Simulation summary

r²SCAN predicts that Fe4Na3O8 in R-3m, #166 has a largest atomic moment of 3.90 μB, a magnetisation of 0.07 T and a size of the spin polarisation at Fermi level of 100 %.
G₀W₀@r²SCAN predicts that CaCl4Cs2 in I4/mmm, #139 has a calculated excess of the least direct gap over the band gap by G0W0, before the exciton of 0.10 eV.
PBEsol+DMFT at 600 K with a fixed double counting predicts that AuMn2 in I4/mmm, #139 (double counting: fixed, kelvin: 600) has a magnetic ions' share of the states at the poorer edge of the gap by DMFT, taken as 0 if there is no gap or a wide band sets it of 0.0 %.
HSE predicts that CaMoN2 in R3m, #160 has a calculated least direct gap of 1.92 eV.
r²SCAN+rVV10 predicts that Na2Mg(SeO4)2·2H2O in P-1, #2 has a formation energy of -1.44 eV per atom.
r²SCAN+rVV10 predicts that CsTe3TmZn in Cmcm, #63 has a shear modulus of 16 GPa and a Young's modulus of 39 GPa.
r²SCAN predicts that CdLa4O6S2Zn in I-4m2, #119 has a share of O p in the valence edge of 77 %.
GGA-PBE gives L21 Co2MnTi a largest atomic moment of 3.04 μB, a magnetisation of 1.16 T, a size of the spin polarisation at Fermi level of 62 % and a lead of parallel spins over the best other order of 93 meV per magnetic atom.
HSE gives Cl4Li2Pd in Cmce, #64 a calculated band gap of 3.12 eV.
DD-r²SCANH with spin-orbit coupling gives Cs2GaH3 in Cmcm, #63 a calculated band gap of 2.16 eV.
r²SCAN+U gives iron(II) fluoride (FeF2) in C2/m, #12 a magnetic moment of 0.67 μB per atom. Measurements on FeF2 (amorphous) find a saturation moment per atom of 1.3 μB (film, approximate; saturated at high field, below 21 K, magnetization).
PBEsol against the same mixture predicts that CuLi2O12Re3 in P-1, #2 (compare: mixture) has an energy in PBEsol above the mixture of its competing phases of 21 meV per atom.